Calculated properties

| formula | system | functional | remark | C_Q(¹⁷O) [MHz] |
|---|---|---|---|---|
| amorphous InGaZnO4 | O atom (bonded to 1 In, 1 Ga and 1 Zn; 2.84 Å from the defect) at an O vacancy (charge 0; the missing O was bonded to 1 In, 2 Ga and 1 Zn; nearest metals Ga at 1.5 Å, Ga at 1.7 Å, Zn at 2.2 Å, In at 2.4 Å and Ga at 3.5 Å) | LAK on r2SCAN geometries | such values missed their lab check; a learned potential made the glass | 5.13 |